At the r2SCAN+rVV10 level, CdBr(0001) surface [P-3m1, no. 164] shows an ionization potential of 6.31 eV.
According to r2SCAN+rVV10, BiSF(0001) surface [R-3m, no. 166] has an ionization potential of 6.50 eV.
According to r2SCAN+rVV10, the (001) surface of CsYBe4N4 [P4/nbm] has an ionization potential of 1.27 eV.
According to r2SCAN+rVV10, hexagonal yttrium orthoaluminate(10-10) surface has an ionization potential of 5.56 eV.